DFT results

O-covered Mo(110) (0.50 ML, threefold sites, 2×1), surface Mo atom (bonded to 2 O and 10 Mo, and to F of the adsorbate; 1.1 Å below the adsorbate-free surface's top heavy atom) beside adsorbed atomic F, at a coverage of 0.89/nm² by r2SCAN+rVV10 -> shortest Mo–O bond length 2.04 Å, largest bond length d(Mo–O) 2.06 Å, d_min(Mo–Mo) 2.67 Å, longest Mo–Mo bond 3.19 Å, Mo–F bond length to the adsorbate 2.29 Å